Simulation summary

amorphous InGaZnO4, O atom (bonded to 3 In and 1 Ga; 3.08 Å from the defect) at interstitial H (charge -1; as H on metal; nearest metals Zn at 1.7 Å, Ga at 1.9 Å, In at 3.0 Å, In at 3.3 Å and Zn at 3.4 Å); LAK on r2SCAN geometries (remark: such values missed their lab check; a learned potential made the glass; usually not the lowest form at this charge; the sign means little, as η is near 1); NQCC C_Q for ¹⁷O: 2.61 MHz